Calculated properties

| Formula | Space group | System | Theory | Remark | Mean defect scattering rate of 0.5 THz phonons [ns⁻¹] | Mean defect scattering rate of 1 THz phonons [ns⁻¹] | Mean defect scattering rate of 1.5 THz phonons [ns⁻¹] | Mean defect scattering rate of 2 THz phonons [ns⁻¹] | Mean defect scattering rate of 3 THz phonons [ns⁻¹] | Mean defect scattering rate of 4 THz phonons [ns⁻¹] |
|---|---|---|---|---|---|---|---|---|---|---|
| ZnInGaO4 | R3m | P on In's site, ordered model, charge +2, no free-carrier scattering, 1e20 defects/cm³ | r²SCAN + T-matrix and Boltzmann transport | this method missed its lab check on dopants that give free carriers; the defect's scattering is probably a little low; the real, disordered material conducts heat much less well | 0.030 | 0.49 | 2.7 | 9.2 | 83 | 99 |